First-principles data

## TiVW2 (011) surface [Immm, #71]
DFT-r2SCAN results
surface energy σ: 3.09 J m-2

## F8SrY2 (100) surface [C2/m, #12]
DFT-r2SCAN results
surface energy σ: 0.61 J m-2

## W5Si3 (pentatungsten trisilicide) [I4/mcm, #140], (100) face
DFT-r2SCAN results
surface energy σ: 2.48 J m-2

## GdFeO3-type lanthanum titanium trioxide (121) surface
DFT-r2SCAN results
surface energy σ: 1.23 J m-2

## zinc-blende gallium(III) antimonide (331) surface
DFT-r2SCAN results
remark: may be polar
surface energy σ: 0.73 J m-2

## Ge5Mn12 (20-25) surface [R32, #155]
DFT-r2SCAN results
surface energy σ: 1.35 J m-2

## InPd3Sr2 (11-23) surface [R-3m, #166]
DFT-r2SCAN results
surface energy σ: 0.82 J m-2

## Bi3InO16Ta4 (110) surface [P2, #3]
DFT-r2SCAN results
remark: perhaps lowered by a distortion
surface energy σ: 0.91 J m-2

## C (carbon) [Fd-3m, #227], (100) face
DFT-r2SCAN results
surface energy σ: 5.18 J m-2
observed: C (diamond, Fd-3m): surface energy = 5 J/m² (freshly cleaved, rounded value)

## MgO2 (magnesium dioxide) [Pa-3, #205], (100) face
DFT-r2SCAN results
surface energy σ: 1.04 J m-2

## Ge6Mn6Tm (10-10) surface [P6/mmm, #191]
DFT-r2SCAN results
surface energy σ: 1.41 J m-2

## Al3Ca3N5 (100) surface [P-1, #2]
DFT-r2SCAN results
surface energy σ: 1.36 J m-2

## Co3Mn2Si (11-20) surface [P-3m1, #164]
DFT-r2SCAN results
surface energy σ: 2.51 J m-2

## Cu4Si3Sr (210) surface [P4/mmm, #123]
DFT-r2SCAN results
surface energy σ: 1.04 J m-2

## γ-nitrogen (N), (111) face
r2SCAN+rVV10 results
surface energy σ: 0.05 J m-2

## beta-NaFeO2-type magnesium silicon nitride (110) surface
DFT-r2SCAN results
surface energy σ: 2.15 J m-2

## HP2 (401) surface [C2/m, #12]
r2SCAN+rVV10 results
surface energy σ: 0.20 J m-2

## SrGa2O4 (strontium gallate) [P2_1/m, #11], (010) face
DFT-r2SCAN results
surface energy σ: 0.77 J m-2

## Al2S3 (aluminium sulphide) [R-3c, #167], (0001) face
r2SCAN+rVV10 results
surface energy σ: 0.47 J m-2

## Hf3LiSi3 (001) surface [C2/m, #12]
DFT-r2SCAN results
surface energy σ: 1.59 J m-2

## Au3Zr5 (110) surface [P4/mmm, #123]
DFT-r2SCAN results
surface energy σ: 1.60 J m-2

## HfNa2O6W (01-15) surface [R-3, #148]
DFT-r2SCAN results
remark: perhaps lowered by a distortion
surface energy σ: 1.31 J m-2

## Ba5Bi2O2 (100) surface [Ima2, #46]
DFT-r2SCAN results
surface energy σ: 0.41 J m-2

## GaGe3Pr3 (110) surface [Imm2, #44]
DFT-r2SCAN results
surface energy σ: 0.91 J m-2

## Nb2O5 (niobia) [Cmmm, #65], (100) face
DFT-r2SCAN results
surface energy σ: 0.68 J m-2

## In2SeS [P3m1], (10-13) surface
r2SCAN+rVV10 results
remark: perhaps lowered by a distortion
surface energy σ: 0.29 J m-2

## Cu2MgSSe3Si (111) surface [Cm, #8]
r2SCAN+rVV10 results
surface energy σ: 0.65 J m-2

## ordered Hf0.5Ti0.5W2 (100) surface [F-43m, #216]
DFT-r2SCAN results
surface energy σ: 3.32 J m-2

## CaCu5-type Cu5Sr (30-31) surface [P6/mmm, #191]
r2SCAN+rVV10 results
surface energy σ: 1.35 J m-2

## FeMn3 (010) surface [Immm, #71]
DFT-r2SCAN results
surface energy σ: 2.08 J m-2

## AlMnSi (103) surface [I4mm, #107], spin-restricted
DFT-r2SCAN results
remark: may be polar
surface energy σ: 2.44 J m-2

## GaLiMo2O8 (001) surface [P-1, #2]
DFT-r2SCAN results
surface energy σ: 0.36 J m-2